With r²SCAN+U, we obtain for Rb2MnCrF6 in P4/mmm a largest atomic magnetic moment of 4.20 μ_B, a magnetisation μ_0M of 0.00 T and an energetic preference for ferromagnetism over the lowest-lying alternative ordering of -18 meV per magnetic atom.
Calculations on Mg3Ni6SiB2 in R-3m with r²SCAN yield a mass density of 5.64 g/cm3, a cohesive energy per atom of 4.60 eV/atom and a density of states at the Fermi level of 0.401 per eV per atom.
With optB86b-vdW, we obtain for PdSiS3 in C2/m a formation energy of -0.6 eV/atom.
Calculations on ZrCCl8 in P-1 with r²SCAN yield a formation energy of -1.1 eV/atom.
With PBEsol, we obtain for CeNb2O6 in Cmmm a f → unoccupied band transition energy within Hubbard-I of 3.5 eV.
Calculations on BiUTaO6 in Pc with r²SCAN (remark: the magnetic order is undecided) yield a largest atomic magnetic moment of 1.65 μ_B, a magnetisation μ_0M of 0.19 T and an energetic preference for ferromagnetism over the lowest-lying alternative ordering of 0.0 meV per magnetic atom.
With PBE, we obtain for K5Te3 in I4/mcm a calculated energy band gap of 0.3 eV.
Calculations on ZrPdP in Pnma with r²SCAN yield a mass density of 7.95 g/cm3, an energy above the lowest-energy combination of other phases of 27 meV atom⁻¹, a cohesive energy per atom of 5.55 eV/atom and a density of states at the Fermi level of 0.45 per eV per atom.